Calculated properties

According to MACE-MPA-0 (machine-learned potential), YCoIr4 (Cmmm) (remark: doubtful: the cell and its end members may not have kept one structure) has a ΔE_mix vs. P6/mmm YCo5 and P6/mmm YIr5 of -39.32 meV per atom.